Calculated properties

gallium nitride, Ge-Li pair (GeGa–LiGa), charge +1, spin 1, about C1 symmetry, nucleus: Ga with 4 N at 1.93 to 1.95 Å, 3.88 Å from the atom with the most spin by DD-PBE0 on HSE06 geometries (remark: the isotropic part lacks core polarization) → isotropic hyperfine parameter a(⁶⁹Ga) -52.4 MHz, Ga-69 dipolar hyperfine constant A_dip (A∥ = A_iso + 2A_dip) 1.29 MHz